HSE06-D3(BJ)//r2SCAN+rVV10 predicts that the reaction O-GaMe2* + OH → O-GaMe(CH2)* + H2O (hydrogen abstraction by a radical; following O-H* + GaMe3 → O-GaMe2* + CH4; the grafted Ga is bonded to one O and one OH of the surface) on α-cristobalite SiO2(101) with a single-silanol surface concentration of 4.9 × 10¹⁴ cm⁻² (1.63 nm² surface cell) (remark: not checked against measurements) has an energy of reaction ΔEr (reactants and products both separated) of -0.71 eV, a ΔE_rxn from separated reactants to products still adsorbed on the surface of -0.92 eV and a ΔE for desorption of the volatile product of 0.21 eV. RPBE//rev-vdW-DF2 gives the Al(CH3)Cl* → Al(CH3)* + Cl* step on the (001) face of Al/Cu-terminated η2-CuAl, indexed with b < c < a (remark: this method puts whole depositions too far uphill) a ΔEr (each adsorbed species calculated separately) of -0.05 eV. RPBE//r2SCAN+rVV10 predicts that the reaction Si2H6(g) → SiH3* + SiH3* (dissociative adsorption; SiH3 goes to the N atom and SiH3 to the Al atom) at two top atoms that face each other across a trough (bare Al and bare N) on clean AlN(10-10) (1.23 nm² cell) (remark: not checked against measurements; other bonds change too; the product isn't quite the equation's) has a relative energy of the product (non-interacting reactants taken as zero) of -1.03 eV. RPBE//rev-vdW-DF2 predicts that the acac-release step BHOC(CH3)(CHC(CH3)(O))* ⟶ acac* + BH* at the Rh(100) surface (acac: acetylacetonate) (remark: not checked against measurements; a bond is so stretched that an adsorbate may be little more than its pieces) has a ΔEr (each adsorbed species calculated separately) of -0.39 eV. optB88-vdW//rev-vdW-DF2 predicts that the reaction Si2H6* + I* → SiH3SiH2* + HI* on the Si/Ti-terminated Ti5Si3(0001) surface (remark: not checked against measurements; the program warned about an electronic state) has a ΔEr (each adsorbed species calculated separately) of 2.07 eV. r2SCAN+rVV10 predicts that the reaction Al(CH3)2* → AlCH3* + CH3* (decomposition of an adsorbed fragment; the group's CH3 moves to a surface Ga atom that is bonded to its site, and its Al atom bonds to a surface P atom that is two bonds from its site) at two bonded surface atoms (Ga-CH3 and P-Al(CH3)2) on otherwise clean GaP(110) surface (1.25 nm² surface cell) (remark: not checked against measurements; the initial surface has a lower form; the surface rearranged as it relaxed) has a reaction energy of 0.04 eV. optB88-vdW//rev-vdW-DF2 predicts that the reaction (Cp)* → cyclo[CCHCHCHCH]* + H* on Ni-terminated δ-Ni2Si(100) (axes b < a < c) precovered with 15.3 Si per nm² (1.05 nm² cell) (remark: not checked against measurements; the surface itself rearranges) has a ΔEr (each adsorbed species calculated separately) of 0.15 eV. optB88-vdW//rev-vdW-DF2 gives the reaction Hf(CH3)2Cp2* + H* → Hf(CH3)Cp2* + CH4* on Si-terminated HfSi(210) (axes b < c < a) (remark: this method puts whole depositions too far uphill) a ΔEr (each adsorbed species calculated separately) of -0.76 eV. rev-vdW-DF2//r2SCAN+rVV10 predicts that the etch step HF(g) → F (on 1 W) + H (on 1 O) (HF splitting its H-F bond, starting over W and O) on uncovered monoclinic WO3 (001) (surface unit cell of 1.08 nm²) (remark: not checked against measurements; the product is barely a minimum) has an energy change from the separated reactants to the product of -0.62 eV. r2SCAN+rVV10 predicts that the reaction Sr-O + NH3 → Sr-NH2 + H-O of one molecule with one Sr-O bond in SrTiO3 in the amorphous state (for one 2.54 Å bond chosen for a low-energy transition state, attacked Sr bonded to 6 O, leaving O bonded to 1 Ti and 3 Sr at 98°, 109° and 133° to that bond) (remark: this method missed its lab check on reaction energies; a learned potential made the glass; other bonds change too; the search is unsure in glasses with a metal; the attacked bond doesn't fully break) has a reaction energy relative to the gas-phase molecule and the pristine glass (negative = exothermic) of 0.08 eV. r2SCAN+rVV10 gives the reaction SiH2CH3* → SiH2* + CH3* (decomposition of an adsorbed fragment; the group's CH3 moves to a surface Ge atom that is two bonds from its site, and its Si atom bonds to a surface Ge atom that is two bonds from its site) at the two atoms of one dimer (Ge-SiH2CH3 and Ge-H) on otherwise uncovered germanium (001) surface with 2×1 periodicity (surface cell area 2.56 nm²) (remark: not checked against measurements; a state with two lone dangling bonds may have a lower, spin-polarized form; the reference surface relaxed to a lower form) a reaction energy of 0.28 eV. RPBE//rev-vdW-DF2 predicts that splitting of chemisorbed SiBr4 into adsorbed SiBr3 and a bromine adatom on Si-terminated Mo5Si3(110) (remark: not checked against measurements) has a ΔEr (each adsorbed species calculated separately) of -0.79 eV. optB88-vdW//rev-vdW-DF2 predicts that the reaction N2O* → N2* + O* on Ru(0001) precovered with 5.9 Cl per nm² (1.02 nm² cell) (remark: not checked against measurements) has a ΔEr (each adsorbed species calculated separately) of -3.02 eV. optB88-vdW//rev-vdW-DF2 gives the reaction Si2H6* → 2 SiH3* on Ni/Si-terminated NiSi(111) precovered with 1.9 dmap per nm² (1.54 nm² cell, dmap: 1-dimethylamino-2-propoxide) (remark: not checked against measurements; an adsorbed state may be short-lived; the layer has a lower arrangement that the search missed) a ΔEr (each adsorbed species calculated separately) of -1.54 eV. RPBE//rev-vdW-DF2 gives CHCHCCHCCH* → CHCHCCHCC* + H* on Ir(100) (remark: not checked against measurements) a ΔEr (each adsorbed species calculated separately) of 0.23 eV. r2SCAN+rVV10//rev-vdW-DF2 predicts that the reaction OH* → H* + O* on Al-terminated Ni2Al3(10-11) (remark: not checked against measurements) has a ΔEr (each adsorbed species calculated separately) of -0.81 eV.